Simulation summary

| Compound | Symmetry | Case | Theory | Result |
|---|---|---|---|---|
| ZnInAlS4 | P3m1 | no spin | DFT-r2SCAN | energy of formation -0.9 eV per atom |
| MnNbOF5·4H2O | P2_1 | - | r2SCAN+rVV10 | bulk modulus 20 GPa |
| ZnAlAsSe | R3m | - | DD-RSH-CAM with spin-orbit coupling | calculated excess of the least direct gap over the band gap by DD-RSH-CAM 0.00 eV |
| NaRhPb2 | Cmcm | - | the RPA on formation and cohesion (on r2SCAN's orbitals) | formation energy by the RPA -0.13 eV per atom; cohesive energy by the RPA 3.30 eV per atom |